DFT results

Q: What does LDA give for Y₄SeS₃Cl₄ [Fmm2, No. 42]?
A: The CBM effective mass is 0.72 m₀.

Q: What does GGA-PBEsol give for ordered CdS₀.₇₅Te₀.₂₅ [Pmn2₁, No. 31]?
A: The speed of sound (shear waves, polycrystal) is 1.754 km s⁻¹ and the elastic-constant Debye temperature T_D is 196.7 K.

Task: estimate the r²SCAN result for In3AlGa3SbAs6 [Cm].
Answer: average nearest-neighbor distance around Ga (CN = 4) 2.503 angstrom and average nearest-neighbor distance around Al (CN = 4) 2.482 angstrom

Q: What does GGA-PBEsol give for Mg2Sc2Pt3 [R-3m]?
A: The frequency of the lowest Γ-point optical mode (negative values denote imaginary frequencies) is 68.32 1/cm, the 300 K lattice-scattering resistivity in the basal plane is 13.88 μΩ cm, the phonon resistivity ρ_ph parallel to c at T = 300 K is 18.47 μΩ cm, the e-ph coupling constant is 0.217 and the conduction-electron mean free path at 300 K is 10.71 nm.

Task: estimate the PET-MAD-S 1.6 (machine-learned potential) result for scheelite-type BaWO4 [I41/a].
Answer: cell volume per atom 16.8 Å³/atom

Task: estimate the HSE06 result for MgGe2S2Se [I4/mmm].
Answer: density ρ 4.356 g/cm³, mean nearest-neighbor separation 2.683 angstrom, a-axis length 3.825 angstrom, unit cell dimension c 16.29 angstrom and average Ge-site bond length (6 nearest neighbors) 2.718 angstrom

Task: estimate the LDA result for Rb₄OSe [P4/mmm, No. 123] (remark: doubtful: the cell is unstable against strain in DFT).
Answer: c11 32.05 GPa, c12 17.11 GPa, c13 14.22 GPa, c33 56.29 GPa and c44 -1.27 GPa

Q: What does GGA-PBEsol give for NbRu₇ [Fmm2, No. 42]?
A: The frequency of the lowest Γ-point optical mode (negative values denote imaginary frequencies) is 131.8 1/cm, the e-ph coupling constant is 0.592 and the conduction-electron mean free path at 300 K is 4.976 nm.

Task: estimate the r²SCAN result for Mg₂CoPtCu₄ [I4/mmm, No. 139] (remark: not the ground state).
Answer: magnetic moment per atom 0.20 μB per atom

Task: estimate the GGA-PBEsol result for Bi3FeO [Pm-3m] (remark: not the ground state; without LO-TO splitting).
Answer: highest optical phonon frequency at Γ 222 1/cm

Q: What does SevenNet-0 (machine-learned potential) give for BaSr2InO [P4/mmm]?
A: The B_0 is 46 GPa.

Q: What does PET-OMAD-S (machine-learned potential) give for NiAs-type RhBi [P6₃/mmc, No. 194]?
A: The c44 is 66.85 GPa, the Hill-averaged Poisson ratio is 0.347, the polycrystalline longitudinal sound velocity is 3.817 km s⁻¹, the speed of sound (shear waves, polycrystal) is 1.848 km s⁻¹ and the elastic-constant Debye temperature T_D is 225.7 K.

Q: What does GGA-PBEsol give for V₃Pd₂ [I4/mmm, No. 139]?
A: The cell volume per atom is 13.6 Å³/atom.

Q: What does HSE06 give for cubic Na₃SbS₄?
A: The calculated band gap E_g is 3.21 eV.

Task: estimate the PBEsol+D3 result for Li6SbAs [P-6m2] (1 + 1 superlattice).
Answer: calculated band gap E_g 0.31 eV

Q: What does r2SCAN+D3(BJ) give for LaAuSe₂ [C2/m, No. 12] ((001) in-plane biaxial strain of -3%)?
A: The E_strained − E_unstrained is 9.537 meV per atom and the mean in-plane stress (negative in compression) is -1.754 GPa.